{"formula": "TaSe2", "sg": "No. 194", "case": "P replacing Se, 1 in every 16 substituted", "xc": "PBE+D3(BJ)", "substitution energy E_sub [eV]": 1.36}
{"formula": "BaMn2As2", "sg": "No. 139", "case": "Sr replacing Ba, 1 in every 5 substituted", "xc": "DFT-r2SCAN", "remark": "doubtful: it includes the strain energy of another functional's geometry", "substitution energy E_sub [eV]": 0.38}
{"formula": "2H-AlN", "case": "O replacing N, 1 in every 24 substituted", "xc": "DFT-PBE", "substitution energy E_sub [eV]": 0.16}
{"formula": "Hf2Sn2S3Se5", "sg": "No. 6", "case": "Bi replacing Se (site 2 of 5), 1 in every 10 substituted", "xc": "DFT-PBE", "remark": "doubtful: it includes the strain energy of another functional's geometry", "substitution energy E_sub [eV]": 0.99}
{"formula": "NbWMo2S8", "sg": "No. 25", "case": "As replacing S (next to 1 Mo and 2 Nb), 1 in every 16 substituted", "xc": "r2SCAN+rVV10", "remark": "doubtful: it includes the strain energy of another functional's geometry", "substitution energy E_sub [eV]": 2.37}
{"formula": "ordered Sn0.2Si0.8C", "sg": "No. 156", "case": "B replacing Si (site 3 of 4), 1 in every 12 substituted", "xc": "DFT-PBEsol", "substitution energy E_sub [eV]": 2.50}
{"formula": "TiTaNbC3", "sg": "No. 156", "case": "Sn replacing Ta, 1 in every 4 substituted", "xc": "DFT (LDA)", "substitution energy E_sub [eV]": 5.98}
{"formula": "Cs2NaInF6", "sg": "No. 225", "case": "Ca replacing Na, 1 in every 4 substituted", "xc": "SevenNet-0 (machine-learned potential)", "substitution energy E_sub [eV]": -2.94}
{"formula": "Sc2AlN3", "sg": "No. 164", "case": "Cd replacing Al, 1 in every 4 substituted", "xc": "DFT-PBEsol", "substitution energy E_sub [eV]": 5.31}
{"formula": "W4Ag", "sg": "No. 139", "case": "Au replacing Ag, 1 in every 5 substituted", "xc": "PET-OMAD-S (machine-learned potential)", "substitution energy E_sub [eV]": -0.87}
{"formula": "PtPdSi", "sg": "No. 216", "case": "Ag replacing Pd, 1 in every 8 substituted", "xc": "TPSS", "remark": "doubtful: it includes the strain energy of another functional's geometry", "substitution energy E_sub [eV]": 1.55}
{"formula": "eta2-AlCu", "sg": "C2/m", "case": "In substituting for Al (next to 5 Al and 6 Cu), 1 in 15", "xc": "DFT-PBE", "substitution energy E_sub [eV]": 0.65}
{"formula": "InGaAl2Sb4", "sg": "No. 38", "case": "Sn replacing Ga, 1 in every 4 substituted", "xc": "DFT-PBEsol", "substitution energy E_sub [eV]": 0.68}
{"formula": "Sc2InAlN4", "sg": "No. 25", "case": "Cd replacing Al, 1 in every 4 substituted", "xc": "DFT-r2SCAN", "substitution energy E_sub [eV]": 3.97}
{"formula": "ordered PdGe0.5Si0.5", "sg": "No. 26", "case": "Ni replacing Si, 1 in every 8 substituted", "xc": "DFT-r2SCAN", "remark": "doubtful: it includes the strain energy of another functional's geometry", "substitution energy E_sub [eV]": 0.85}
{"formula": "HfSiTe", "sg": "P4/nmm", "case": "I substituting for Te, 1 in 8", "xc": "r2SCAN+D3(BJ)", "substitution energy E_sub [eV]": -0.04}
{"formula": "Co3NiSi4", "sg": "R3", "case": "Cu substituting for Ni, 1 in 4", "xc": "DFT-PBEsol", "substitution energy E_sub [eV]": 1.48}
{"formula": "rock-salt SnP", "case": "Sb replacing Sn, 1 in every 16 substituted", "xc": "PET-OMat-S (machine-learned potential)", "substitution energy E_sub [eV]": 0.25}
{"formula": "InGaMgO4", "sg": "No. 160", "case": "Li replacing Mg, 1 in every 4 substituted", "xc": "MACE-MPA-0 (machine-learned potential)", "substitution energy E_sub [eV]": 2.70}
{"formula": "SiGe5N8", "sg": "Cc", "case": "C substituting for N (site 6 of 8), 1 in 16", "xc": "DFT-PBEsol", "substitution energy E_sub [eV]": 3.11}
{"formula": "MgMnSeTe", "sg": "No. 6", "case": "Bi replacing Mn, 1 in every 8 substituted", "xc": "PET-OMat-S (machine-learned potential)", "substitution energy E_sub [eV]": 0.58}
{"formula": "ordered Hf0.25Ti0.75N", "sg": "No. 65", "case": "Zr replacing Ti (site 1 of 2), 1 in every 12 substituted", "xc": "DFT-PBEsol", "substitution energy E_sub [eV]": 0.16}
{"formula": "V3Al", "sg": "Pm-3n", "case": "Si substituting for Al, 1 in 8", "xc": "DFT-PBE", "substitution energy E_sub [eV]": -1.27}
{"formula": "Hf2Ti4C3N3", "sg": "P1", "case": "P substituting for C (site 3 of 3), 1 in 6", "xc": "PET-MAD-S 1.6 (machine-learned potential)", "substitution energy E_sub [eV]": 1.15}